| Compound | Symmetry | Method | Electronic DOS in a window of about ±0.4 eV centered on the Fermi energy [states/eV per atom] | Arithmetic mean of the Voigt and Reuss shear moduli [GPa] | Hill-averaged Young's modulus [GPa] | Highest zone-center phonon frequency of the computed cell [cm^-1] | Hill-averaged Poisson ratio | Speed of sound (longitudinal, polycrystalline) [km s⁻¹] |
|---|---|---|---|---|---|---|---|---|
| Ca2Co4B4ON | Cmmm | DFT-HSE06 | 0.253 | 88.59 | 231.7 | 1148 | 0.307 | 7.737 |